With PET-OMat-S (machine-learned potential), we obtain for orthorhombic Sc2Hf5ZrN2 (Amm2, no. 38) a bulk modulus of 110 GPa.

Calculations on the (001) surface of galena (PbS) (Fm-3m) (15.0 Å film) with HSE06 yield a computed smallest direct gap of 1.393 eV. In experiments on bulk PbS (rocksalt, Fm-3m), the smallest direct gap is 0.41 eV (300 K).

With PBEsol, we obtain for Cr incorporated on the Mo sublattice (Cr_Mo) (site 3 of 3) in trigonal WMo3SeTe7 (P3m1, no. 156) (substituted fraction x = 1/12) (remark: doubtful: it includes the strain energy of another functional's geometry) a substitution energy of 0.7 eV.

With PBEsol, we obtain for the (0 1 0) surface of monoclinic CuAl3 (C2/m, no. 12) (film thickness 7.0 Å) a work function of 4.2 eV.

Calculations on a neutral O monovacancy (V_O) (next to 2 Ti) in tetragonal BaTiO3 (P4mm, no. 99) (supercell size: 30 atoms) with PBE yield a mean outward shift of the defect site's first shell of neighbours of 0.105 Å and a largest shift of a host atom of 0.115 Å.

Calculations on monoclinic Y2BNBr2 (Cm, no. 8) with PBE+D3(BJ) yield a density of states within about 0.2 eV of the Fermi level of 0.336 states/eV per atom.

With PBEsol, we obtain for the (11-20) surface of rhombohedral InNbSi2 (R3m, no. 160) (film thickness 6.9 Å) a surface energy of 1.1 J/m2.

Calculations on a two-dimensional crystal of monoclinic ordered W0.5Mo0.5S2 (Cm, no. 8) (thickness of 2 layers) with PBE+D3(BJ) yield a mean distance to the nearest neighbour of 2.403 Å, a height between the outermost atoms of 9.197 Å and a mean spacing of the layers of 6.045 Å.

Calculations on a neutral Mg vacancy (site 2 of 4) in Mg7ZnS8 (Cmmm) (32-atom cell) with RPBE (remark: doubtful: the moment doesn't fit the electron count, so bands are partly filled on this k-mesh) yield a net spin moment of the cell of 1.344 μB and a largest spin moment on one atom of 0.107 μB.

Calculations on the (11-20) surface of GaAlO3 (R3c) (7.3 Å film) with PBEsol+D3(BJ) yield an electron affinity of 4.8 eV.

Calculations on monoclinic CoNiSe4 (P2/m, no. 10) with PET-OMat-S (machine-learned potential) yield a formation energy of -0.3 eV/atom.

Calculations on rhombohedral ordered Sn0.5Si0.4Ge0.1 (R3m, no. 160) with PET-OMat-S (machine-learned potential) yield an elastic constant C44 of 24.47 GPa, a highest zone-centre vibration of the computed cell of 355.1 cm⁻¹ and an energy of mixing from SnGe and SnSi in the R3m structure of 8.719 meV/atom.

Calculations on the (0001) surface of TaGe2 (P6222) (6.7 Å film) with PBEsol yield a work function of 4.4 eV.

With PBE, we obtain for neutral antisite Li on the Y sublattice (Li_Y) in monoclinic LiYO2 (supercell size: 32 atoms) a net spin moment of the cell of 1.999 μB and a largest spin moment on one atom of 0.293 μB.

Calculations on the (11-20) surface of CuAgBr2 (R3m) (6.1 Å film) with PBEsol yield a mean distance to the nearest neighbour of 2.440 Å, a distance between the film's outermost nuclei of 4.885 Å and a shortest distance between two atoms of 2.287 Å.

Calculations on In3TeSeS (Cm) with r²SCAN+D4 yield a computed widest gap near the Fermi level of 0.729 eV and a computed gap between filled and empty levels of 0.729 eV.

With PBE, we obtain for orthorhombic TaV2NbO10 (Amm2, no. 38) (remark: doubtful: the cell and its end members may not have kept one structure) an energy of mixing from Ta3NbO10 and V3NbO10 in the Amm2 structure of 16.19 meV/atom.

Calculations on monoclinic ordered PtGe0.5Si0.5 (P21/m, no. 11) with PET-MAD-S 1.6 (machine-learned potential) (remark: without LO-TO splitting) yield a highest zone-center phonon of 360 cm-1.

Calculations on a two-dimensional crystal of rhombohedral BiSbTe3 (R3m, no. 160) (thickness of 3 layers) with PBE0@PBE (remark: doubtful) yield an electron affinity of 4.0 eV.

Calculations on a two-dimensional crystal of Sn4MgCd3O8 with WC yield a computed band gap of 2.0 eV.

With rev-vdW-DF2, we obtain for rhombohedral MnBi2S2Te2 (R3m, no. 160) a largest spin moment on one atom of 4.186 μB.

Calculations on the (11-20) surface of trigonal CaGaGeH (P3m1, no. 156) (film thickness 10.4 Å) with LDA yield an electron affinity of 3.8 eV.

With PBE, we obtain for a slab model of the (11-20) surface of PdAu (≈8-Å-thick layer) a work function of 4.9 eV.

With PBEsol, we obtain for the (11-20) surface of trigonal Zn3STe2 (P3m1, no. 156) (film thickness 8.3 Å) an ionization potential of 5.4 eV.

Calculations on trigonal AuPdSn2 (P-3m1, no. 164) with PBE yield a volume of 22 Å³/atom.

Calculations on trigonal NiCuAl (P3m1, no. 156) with PBE (remark: without LO-TO splitting) yield a highest zone-center phonon of 331 cm-1.

With PBEsol, we obtain for Sb substituting for Si (site 1 of 2) in Ge3SiC (R3m) (1 in 8) a lattice constant a of 3.704 Å, a lattice constant c of 46.02 Å, a mean distance from the doped site to its 4 nearest neighbours of 2.552 Å and a change in volume per atom of 1.808 %.

Calculations on KGeI3 (R3m) with WC yield a computed band gap of 1.1 eV.

Calculations on Sn incorporated on the P sublattice (Sn_P) (next to 2 Al and 2 In) in orthorhombic InGaAlP3 (Imm2, no. 44) (substituted fraction x = 1/15) with LDA (remark: doubtful) yield a net spin moment of the cell of 0.000 μB and a largest spin moment on one atom of 0.000 μB.

With PBEsol, we obtain for the (11-20) surface of Sn2CGe (R3m) (6.0 Å film) a computed smallest direct gap of 0.384 eV.

With PBEsol, we obtain for a neutral O monovacancy (V_O) (next to 1 Cu) in trigonal Cu2InGaO4 (P-3m1, no. 164) (32-site supercell, all Δμ = 0 relative to the elemental phases) a formation energy of 3.8 eV.

Calculations on the (100) surface of RbGaF4 (I-4m2) (11.1 Å film) with LDA yield a mean distance to the nearest neighbour of 1.969 Å, a distance between the film's outermost nuclei of 10.02 Å and a shortest distance between two atoms of 1.806 Å.